Calculated properties

When a pair made of a substitutional Ge impurity at the La site and a substitutional Ge impurity at the La site in hexagonal lanthanum(III) oxide (most stable geometry for each charge state) is calculated with HSE (remark: its two charges lie on unlike sites or axes; it may have changed its form; not checked against measurements), the transition level above the valence band top at -2% biaxial strain in the (001) plane (0/-2) is 3.823 eV.

We ran HSE on a pair made of a substitutional Fe impurity at the Ga site and a vacant Ga site in GaN (gallium(III) nitride) (most stable geometry for each charge state) (remark: the spin is unsure; it may have changed its form; not checked against measurements) and found that its transition level above the valence band top at -2% biaxial strain in the (001) plane (0/-1) is 1.337 eV.